Calculated properties

- tetragonal yttrium scandium vanadium oxide (YScV₂O₈) [I-4], +1.5% equibiaxial strain in (001), other strain components zero: PBEsol lowest optical-branch frequency at the BZ center (negative for an imaginary mode) 147.7 cm⁻¹, average ε∞ 5.555, n∞ (orientational average) 2.357, birefringence Δn (ne − no) -0.137
- monoclinic mercury thallium lead chloride (HgTl₂PbCl₄) [C2/m]: r²SCAN average distance from the Tl site to its 8 nearest neighbors 3.299 Å
- hexagonal LaScNi₄In₂ intermetallic [P-6m2], with the lattice vectors of LaYNi₄In₂: r2SCAN+rVV10+SOC mean density of states in a window of roughly ±0.2 eV centred on EF 0.650 states/eV per atom
- trigonal calcium indium iron fluoride (CaInFeF₆) [P3m1]: PBEsol lowest optical-branch frequency at the BZ center (negative for an imaginary mode) -129.4 cm⁻¹